First-principles data

Formula & Space group & Case & Method & Remark & Result \\
\hline
3C-SiC & - & molybdenum substitutional on silicon, neutral, 2 unpaired electrons & HSE06 (partly with r²SCAN force constants) + T-matrix and Boltzmann transport & the same calculation in r2SCAN missed its lab check; leaves out scattering by the defect's spin or reorientation; may not be converged in the phonon mesh; rough, as it's largely extrapolated to long waves; from a small supercell, whose images affect the defect strongly & lattice thermal conductivity at 300 K (1e21 defects/cm³) 79.2 W/(m K) \\
C & Fd$\bar{3}$m, #227 & interstitial chromium, neutral & PBEsol (partly with r²SCAN force constants) + T-matrix and Boltzmann transport & the same calculation in r2SCAN missed its lab check; rough, as it's largely extrapolated to long waves; from a small supercell, whose images affect the defect strongly; rough, as a distortion around the defect is nearly unstable & lattice thermal conductivity at 300 K (1e21 defects/cm³) 53.4 W/(m K) \\
ZnInGaO$_{4}$ & R3m, #160 & beryllium substitutional on indium, ordered model, charge -1, Be relaxed off the site, no free-carrier scattering, 1e20 defects/cm³ & HSE06 (partly with r²SCAN force constants) + T-matrix and Boltzmann transport & the same calculation in r2SCAN missed its lab check on dopants that give free carriers; the defect's scattering is probably a little low; the real, disordered material conducts heat much less well & lattice thermal conductivity at 300 K (perpendicular to c) 22.6 W/(m K); lattice thermal conductivity at 300 K (along c) 17.5 W/(m K) \\
beta-Ga2O3 & C2/m & Si on Ga's site, tetrahedral Ga site, charge +1, no free-carrier scattering, 1e20 defects/cm³, averaged over directions & HSE06 (partly with r²SCAN force constants) + T-matrix and Boltzmann transport & the same calculation in r2SCAN missed its lab check on dopants that give free carriers; the defect's scattering is probably a little low & lattice thermal conductivity at 300 K (with only the defect's force-constant change) 14.7 W/(m K) \\